First-principles data

Crystal & Symmetry & System & Method & Remark & Result \\
\hline
chlorine incorporated in place of oxygen in an amorphous oxide of In, Ga and Zn in the atomic ratio 2:1:1 & - & O site, d(O–Ga) = 1.86, 1.88 Å, d(O–Zn) = 2.10 Å and d(O–In) = 2.14 Å in the defect-free cell & HISS & a learned potential made the glass; not checked against measurements; one site in one model & E$_{CBM}$ - E(−1/+1) -1.13 eV \\
a-AlN & - & one Ar atom, one amorphous cell, at its Al5N5 ring bottleneck, nearest atom 1.68 Å from the center in the gas-free matrix, minimum penetrant–matrix distance Ar–N 2.36 Å & transition-state theory on r2SCAN+rVV10 & not checked against measurements; a learned potential made the glass; bonds of the glass change; a lower path may be missing; uncertain by an order of magnitude or more; a real film may be far more permeable & common logarithm of that cell's permeation coefficient in mol/(m s Pa) for a dilute gas at 25 °C -141.2; common logarithm of that cell's permeation coefficient in mol/(m s Pa) for a dilute gas at 200 °C -94.4; common logarithm of that cell's permeation coefficient in mol/(m s Pa) for a dilute gas at 400 °C -70.6 \\
(0001) face of 4H-SiC with a single hydrogen atom on every outermost silicon & - & reaction Si-H* + Ru(EtCp)2 → Si-Ru(EtCp)* + EtCpH (Ru(EtCp)2 = bis(ethylcyclopentadienyl)ruthenium), 0.98 nm² supercell & rev-vdW-DF2//r2SCAN+rVV10 & r2SCAN+rVV10 missed its lab check on barriers; a lower path may exist; crowded by its periodic images; on the hexagonally stacked one of this polytype's two terraces; the saddle covers only part of the step; the saddle may be that of another motion & energy barrier with respect to the adsorbed state 3.28 eV \\
HfZrO4 & Pc & Ti on Hf's site, an ordered alloy, in its lowest form at each charge & HSE & not checked against measurements & relaxation volume in charge state -1 with the Fermi level at the valence band maximum -0.8 Å3; defect relaxation volume in charge state -1 at E$_F$ = E$_{CBM}$ -2.5 Å3 \\
the reaction CH2CC* → CHCC* + H* on Al/Rh-terminated RhAl(110) & - & - & RPBE//rev-vdW-DF2 & not checked against measurements & Δ$_r$E for separately adsorbed species 0.51 eV \\
reaction H2* → 2 H* on Ru(0001) precovered with 1.9 dmpd per nm² & - & 1.59 nm² cell, dmpd: 2,4-dimethylpentadienyl & RPBE//rev-vdW-DF2 & an adsorbed state may be short-lived & forward barrier E$_a$,fwd, referenced to the adsorbed reactant 0.01 eV \\
gaseous Ti(NH2)2(NMe2)⁻ & - & singlet, anion of: diamido(dimethylamido)titanium & ωB97X-D3(BJ) & a ground state's spin is unsure; the ion is at best metastable & minimum Ti–N distance between central atom and ligand 1.984 Å; maximum centre-to-ligand Ti–N distance 1.997 Å; smallest N–Ti–N bond angle 117 °; largest ∠N–Ti–N 125 ° \\
amorphous indium gallium zinc oxide with an atomic ratio of In:Ga:Zn = 4:2:3 & - & In atom (bonded to 5 O and 1 H; to 6 O without the defect; 2.40 Å from the defect) at interstitial H (charge -1; as H on metal; nearest metals Zn at 1.6 Å, In at 1.9 Å, In at 2.4 Å, In at 3.1 Å and In at 3.2 Å) & HSE06 on r2SCAN geometries & such values missed their lab check, which had only other elements; a learned potential made the glass; usually not the lowest form at this charge; includes a lasting rearrangement of the glass & ¹¹⁵In quadrupolar coupling constant C_Q -224 MHz \\
strained Al$_{0.5}$Ga$_{0.5}$N/GaN(0001) heterojunction with pseudomorphic Al$_{0.5}$Ga$_{0.5}$N & - & interface 2, N-face GaN(000$\bar{1}$)/Al$_{0.5}$Ga$_{0.5}$N & TASK & the alloy is an ordered stand-in; the same calculation in HSE06 missed its lab check & valence band offset (VBM of GaN less that of Al0.5Ga0.5N) 0.36 eV \\
gas-phase reaction Ge(iBu)4 → GeH(iBu)3 + Me2C=CH2 & - & - & ωB97M(2)//PBE0-D3(BJ) & not checked against measurements & single-step enthalpy barrier at 298 K 355.4 kJ mol⁻¹ \\
amorphous Si$_3$N$_4$ with areal densities of 4.3 × 10¹⁴ NH$_2$/cm² and 4.3 × 10¹⁴ NH/cm² & - & C atom (in C7H6O; bonded to H and 2 C; one of 5 alike) of reacted benzaldehyde (inserted into a surface Si-N bond), adsorption density 0.86 nm⁻² & PBEsol ΔSCF on r2SCAN+rVV10 geometries & its lab check passed, but had no case like this; one small patch, and a learned potential made the glass; the surface is metastable, as it has a lower form; other products may be lower & C 1s binding energy (referenced to the vacuum level of the adsorbate-free surface, calibrated to one measured line) 289.57 eV \\
180° domain wall parallel to (10$\bar{1}$0) in Al$_{0.583}$In$_{0.417}$N (wurtzite, P6_3mc) & - & zigzag IDB* wall, 1 random configuration, cell size 216 sites & r2SCAN+rVV10 & - & mean Al bond length inside a domain 1.915 Å; mean In bond length inside a domain 2.134 Å; mean Al bond length at the domain wall 1.907 Å; mean In bond length at the domain wall 2.128 Å \\
a-InGaZnO$_4$ at a low density of 5.24 g/cm³ & - & O vacancy (charge +1; the missing O was bonded to 1 In, 1 Ga and 1 Zn; nearest metals Ga at 1.7 Å, In at 2.2 Å, Zn at 3.0 Å, Zn at 3.4 Å and Zn at 3.8 Å) & LAK on r2SCAN geometries & not checked against measurements; a learned potential made the glass; this form is never the stable one in HSE06 & square root of the second central moment of the full EPR spectrum due to In, Ga and H hyperfine interactions 83.6 mT; standard deviation of the full EPR spectrum due to In, Ga and H hyperfine splittings excluding the largest-contributing nucleus 44.1 mT; spin-density participation ratio normalised to a cell of about 170 atoms 0.040 \\
bixbyite In2O3 & Ia-3 & Mg on In's site, C2-symmetric In site, charge -1 & r²SCAN & - & smallest eigenvalue of the on-site force-constant matrix of Mg 6.4 eV/Å²; intermediate principal value of the onsite force-constant tensor Φ$_{ii}$ of the magnesium atom 8.2 eV/Å²; on-site IFC of Mg (stiffest axis) 8.7 eV/Å² \\
amorphous SiO$_2$ with one OH group per six Si atoms (Si$_{36}$O$_{75}$H$_6$ model) & - & one CO2 molecule, one supercell's bottleneck, ring window of 10 Si + 10 O atoms, centered 1.91 Å from the nearest atom of the guest-free host, minimum contact distance d(O–H) = 2.18 Å & transition-state theory on r2SCAN+rVV10 & not checked against measurements; the glass is a bond-switching model; uncertain by an order of magnitude or more; a real film may be far more permeable & common logarithm of that cell's permeation coefficient in mol/(m s Pa) for a dilute gas at 200 °C -26.1; common logarithm of that cell's permeation coefficient in mol/(m s Pa) for a dilute gas at 400 °C -23.0 \\
fluorinated alpha-Al$_2$O$_3$(0001) with 15.3 × 10¹⁴ bridging F atoms/cm² & - & surface Al atom (bonded to 3 O and 2 F; 1.2 Å below the adsorbate-free surface's top heavy atom) beside reacted SiH2 (turned into FH2Si (with F from the slab, on Al)), adsorption density 0.73 nm⁻² & r2SCAN+rVV10 & other products may be lower & shortest Al–O bond 1.84 Å; longest Al–O bond 1.87 Å; bond length d(Al-F) 1.84 Å \\
Ge(001) 2×1 surface without co-adsorbates & - & reaction CH3* + H* → CH4(g) (recombinative desorption) at the two atoms of one dimer (Ge-CH3 and Ge-H), 2.56 nm² surface cell & transition-state theory on rev-vdW-DF2//r2SCAN+rVV10 & r2SCAN+rVV10 missed its lab check on barriers & log₁₀ of the first-order rate constant for barrier crossing at 300 °C, in s⁻¹ -5.5; log₁₀ of the first-order rate constant for barrier crossing at 400 °C, in s⁻¹ -2.6; log₁₀ of the first-order rate constant for barrier crossing at 500 °C, in s⁻¹ -0.5 \\
wurtzite AlN with Y on 16.7% of the cation sites & - & stress-free, one quasi-random Al40Y8N48 cell & r2SCAN+rVV10 & not checked against measurements & a lattice parameter 3.224 Å; unit-cell edge c 5.075 Å \\
amorphous SiO$_2$ with 4.1 OH per 100 Å² of surface & - & reaction Mo(CO)6 → Mo(CO)5* + CO at a full inhibitor layer of 1,3-dimethylimidazol-2-ylidene (bound by IMe + H* → C5H9N2*; 0.7 per nm²), 1.45 nm² supercell, gas pressure 10 Pa & transition-state theory on optB88-vdW//r2SCAN+rVV10 & not checked against measurements; one patch of a glass that a learned potential made; the slab has a lower form; with estimated vibrations & Arrhenius activation energy of the gaseous product's desorption step, 250 °C 0.19 eV; base-10 logarithm of the product desorption rate constant in s⁻¹ at 250 °C 11.7 \\
HfSiO4 & I41/amd & vacancy of O, charge +1, spin 1/2, about Cs symmetry, nucleus: Hf with 8 O at 2.09 to 2.27 Å, 3.65 Å from the atom with the most spin & r2SCAN on HSE06 geometries & this charge is never the stable one & Voronoi spin population of the atom 0.010 electrons \\
diamond cubic Si & Fd$\bar{3}$m, #227 & silver at a substitutional site (Ag$_{Si}$), charge -2, spin 1/2, about C1 symmetry, nucleus: Si with 4 Si at 2.36 to 2.37 Å, 5.84 Å from the atom with the most spin & HSE & rough, as it's sensitive to the k-mesh; the isotropic part lacks core polarization & weakest principal silicon-29 hyperfine coupling -19.7 MHz; ²⁹Si principal hyperfine coupling constant (intermediate in magnitude) -21.3 MHz; largest-magnitude principal value of the ²⁹Si hyperfine tensor -31.6 MHz \\
monoclinic (P21/c) ZrO2 with Sr on 3.12% of the cation sites and compensating vacancies on 1.56% of the O sites & - & clamped to the polar phase's (001) plane at +2% biaxial strain, in its own lowest orientation, one quasi-random Zr31SrO63 cell & r2SCAN+rVV10 & not checked against measurements & computed band-gap energy (counting any defect levels) 4.1 eV \\
O vacancy holding two H in amorphous In-Ga-Zn oxide (In:Ga:Zn = 1:3:6) & - & - & HISS & a learned potential made the glass; not checked against measurements & standard deviation over sites of the Fermi level at which charge states +2 and 0 have equal formation energy 0.16 eV; σ of ε(+2/0) over sites, after any downhill hop at each charge 0.16 eV \\
protolytic elimination of HCl from SiCl$_4$ + CH$_3$CH(CH$_3$)OH to form SiCl$_3$OCH(CH$_3$)$_2$ in the gas phase & - & - & CCSD(T)//ωB97X-D3(BJ) & the same calculation in ωB97M-V missed its lab check on activation energies; part of the path wasn't followed, so the barrier may be higher & singlet TS enthalpy relative to isolated reactants (T = 298 K) 60.3 kJ mol⁻¹ \\
electron-induced loss of a singly charged fluorine cation from gas-phase CH$_2$F$_2$ leaving neutral CH$_2$F and 2 free electrons & - & - & r2SCAN-D4//ωB97X-D3(BJ) & - & thermochemical onset at 0 K 22.46 eV \\
reaction Co(iPr-amd)2* → Co(CH3CH(CH2)NC(CH3)NCH(CH3)CH3)(iPr-amd)* + H* on Co/Si-terminated CoSi(100) & - & iPr-amd: N,N'-diisopropylacetamidinate & r2SCAN+rVV10//rev-vdW-DF2 & the same calculation in rev-vdW-DF2 missed its lab check; the energy of spin polarization is rev-vdW-DF2's; close to its periodic image, so may depend on the cell's size; may be bound too weakly, as this method favours another spin; the barrier may be too low, as DFT didn't follow the whole path; the slab's lower magnetic state isn't used & forward barrier E$_a$,fwd, referenced to the adsorbed reactant 0.49 eV \\
splitting of CH$_2$NH$_2$* into CH$_2$* and NH$_2$* on the tetragonal MoSi$_2$(112) surface with silicon as the outermost layer & - & - & rev-vdW-DF2 & not checked against measurements & Δ$_r$E for separately adsorbed species -0.76 eV \\
adsorbed CH$_3$C(CH)CH$_3$ on Al-terminated Al$_3$Ti(110) & - & - & RPBE//rev-vdW-DF2 & the same calculation in rev-vdW-DF2 missed its lab check & formation energy w.r.t. CH$_4$(g) + H$_2$(g) 4.30 eV \\
Ge-doped polar orthorhombic (Pca2_1) ZrO$_2$ with Ge on 6.25% of the cation sites and uncompensated vacancies on 3.12% of the O sites & - & zero stress, single Zr$_{30}$Ge$_2$O$_{62}$ SQS, single domain, axis 1 ∥ long axis, axis 3 ∥ P (fluorite reference) & HSE & not checked against measurements; functionals disagree widely & e33 piezoelectric coefficient -1.34 C/m² \\
gaseous MgCl(NMe2) & - & name: chloro(dimethylamido)magnesium & binary-encounter-Bethe (BEB) theory on Hartree-Fock orbitals with an ωB97M-V threshold & not checked against measurements & Maxwellian-averaged ionization rate coefficient at an electron temperature of 2 eV 5.9e-16 m³/s; Maxwellian-averaged ionization rate coefficient at an electron temperature of 3 eV 3.8e-15 m³/s; Maxwellian-averaged ionization rate coefficient at an electron temperature of 5 eV 2.1e-14 m³/s; Maxwellian-averaged ionization rate coefficient at an electron temperature of 10 eV 1e-13 m³/s \\
the gas-phase dissociative electron attachment e⁻ + SiH2(thf) → SiH2⁻ + THF & - & thf: tetrahydrofuran & ωB97M-V//ωB97X-D3(BJ) & not checked against measurements & thermochemical onset at 0 K -0.04 eV \\
HfCp(NMe2)3 adsorbed on bare Si0.5Ge0.5(100), with buckled dimers (p(2×2)) & - & undissociated, 0.82 molecules/nm² & r2SCAN+rVV10 & this method missed its lab check; partly dissociated, with a bond stretched by over 18%; one random arrangement of the alloy; at best metastable, as a reacted form is lower in r2SCAN+rVV10 & E$_{ads}$ (negative for stable adsorption) -2.23 eV \\